triclinic Be2LiCsI3BrCl2 (space group No. 1) by r2SCAN, static, by perturbation theory -> static second-harmonic d coefficient for like polarizations in the most favorable direction 2.21 pm/V, d_powder(ω = 0) 1.40 pm/V